DFT results

We ran DFT-LDA on a coherent rutile TiO2/GeO2 multilayer with periodic (100) stacking (5/1 cation-layer stacking, stress-free P2/m structure, axes of ideal rutile, monodomain, clamped-cell response at 0 K) (remark: the same calculation in r2SCAN+rVV10 missed its lab check; undoped rutile TiO2 comes out much too soft) and found that its relative permittivity perpendicular to the layers, evaluated between ±1 MV/cm is 61.9, its electric-field-induced polarisation along the stacking direction at 1 MV/cm is 5.40 μC cm⁻² and its stored energy density at an out-of-plane field of 1 MV/cm is 2.69 J/cm³.
When V_TaV_Si in tetragonal Ta2Si (I4/mcm) is calculated with PBEsol + transition-state theory with r2SCAN vibrations (remark: the same calculation in r2SCAN missed its lab check on diffusion in compounds), the log10 of the defect diffusion coefficient along the c axis in cm²/s at 300 °C is -9.4.
We ran HSE06 on r2SCAN geometries on an In atom (bonded to 6 O; 3.81 Å from the defect) at an O vacancy (charge 0; the missing O was bonded to 3 In and 1 Zn; nearest metals In at 1.7 Å, In at 1.8 Å, In at 2.7 Å, Zn at 2.7 Å and In at 3.6 Å) in amorphous InGaZnO_x (In/Ga/Zn molar ratio 5/1/3) (remark: such values missed their lab check, which had only other elements; a learned potential made the glass) and found that its ¹¹⁵In nuclear quadrupole coupling constant (C_Q) is 33 MHz.
We ran r2SCAN with HSE06 band edges on a carbon-for-tantalum substitution in B-Ta2O5 (C2/c) (remark: this method missed its lab check on levels) and found that its ZPL energy for electron capture by the 0 charge state is 3.62 eV, its reorganization energy for electron capture by the q = 0 defect is 1.42 eV, its average vibrational quantum for electron capture by a centre of charge 0 is 60 meV, its lower bound to the Huang-Rhys S factor for electron capture at a centre in charge state 0 is 23.9, its classical CC-diagram barrier to nonradiative electron trapping by a defect of charge 0 is 0.85 eV and its photoluminescence linewidth at 300 K for recombination of a conduction-band electron with the defect in charge state 0 is 0.76 eV.